formula & symmetry & case & theory & migration barrier for Mg by vacancies along the easiest path, by a learned potential [eV] \\
\hline
MgZr$_{2}$N & R$\bar{3}$m, #166 & ion: Mg, by: vacancy, directions: 1 & a learned potential (on structures that it relaxed and DFT didn't) & 0.74 \\